{"compound": "non-crystalline In-Zn oxide of metal composition In:Zn = 1:5", "system": "O atom (neighbours Zn at 1.98 Å (which has 4 O), Zn at 2.02 Å (4 O), Zn at 2.02 Å (4 O), In at 2.13 Å (4 O); 4.78 Å from the defect) at an O vacancy holding one H (charge 0; as H on metal; the missing O was bonded to 1 In and 3 Zn; nearest metals Zn at 1.9 Å, Zn at 2.2 Å, Zn at 2.2 Å, In at 2.7 Å and Zn at 3.1 Å)", "method": "DFT-r2SCAN", "remark": "not checked against measurements; a learned potential made the glass; it may ionize in a larger cell; this form is never the stable one in HSE06", "¹⁷O isotropic hfcc [MHz]": -37.2, "smallest-magnitude principal component of the oxygen-17 hyperfine interaction [MHz]": -27.8, "¹⁷O hyperfine principal value (intermediate in magnitude) [MHz]": -28.0, "¹⁷O hyperfine coupling A_zz (largest-magnitude principal value) [MHz]": -55.8}